At the r2SCAN+SOC level, a HfTaNb(11-20) slab in P3m1, #156 (9.4 Å thick layer) shows a density of states N(E) averaged over approximately E_F ± 0.2 eV of 1.289 states/eV per atom.
According to HSE12s, a SiSn(001) slab in Fmmm, #69 (H-terminated 16.4 Å slab) has a calculated bandgap energy of 0.25 eV.